{"formula": "TaSnSe4", "sg": "No. 164", "case": "(0001) biaxial strain, ε_∥ = +3%, ε_⊥ = 0", "xc": "optB88-vdW", "N(E) within ~0.2 eV of E_F [states/eV per atom]": 0.465, "strain energy [meV per atom]": 19.66, "direction-averaged in-plane stress σ_ip (positive for tension) [GPa]": 3.748}